Computed values

With r2SCAN, we obtain for La<sub>4</sub>LuSc<sub>3</sub>O<sub>12</sub> [No. 2] (under +3% shear between [010] and [100]) (remark: doubtful) a reciprocal of the direction-averaged inverse hole effective mass of 1.198 m_0.
With r2SCAN, we obtain for ordered Si<sub>0.875</sub>Ge<sub>0.125</sub> [No. 215] ((001) in-plane biaxial strain of -1.2%) an elastic strain energy of 3.443 meV atom⁻¹ and an average in-plane stress (tensile positive) of -2.244 GPa.
With HSE06, we obtain for 8H-zinc sulfide (P63mc (form 1) before relaxation) a calculated lowest direct bandgap of 3.486 eV. As measured, it has a band gap of 3.83 eV (8H).
With PBEsol, we obtain for Ru<sub>4</sub>PtNi<sub>3</sub> [No. 123] a near-Fermi-level density of states (DOS, window half-width ≈ 0.2 eV) of 1.439 states/eV per atom.
Calculations on ZrWC [No. 156] with r2SCAN yield a softest optical mode frequency at q = 0 (negative if unstable) of 133.7 cm^-1.
Calculations on ordered ZnS<sub>0.5</sub>Se<sub>0.5</sub> [No. 156] ((0001) in-plane biaxial strain of +1.5%) with MACE-MPA-0 (machine-learned potential) yield a mean atomic volume of 22.5 Å3/atom.
With PBE, we obtain for ordered Mg<sub>0.5</sub>Zn<sub>0.5</sub>S<sub>0.5</sub>Se<sub>0.5</sub> [No. 160] a mean atomic volume of 23.8 Å3/atom.
With CHGNet 0.3.0 (machine-learned potential), we obtain for ordered Ba<sub>0.5</sub>Sr<sub>0.5</sub>TiO<sub>3</sub> [No. 25] (uniaxially strained by +1.5% along [100]) a mean atomic volume of 13.0 Å3/atom.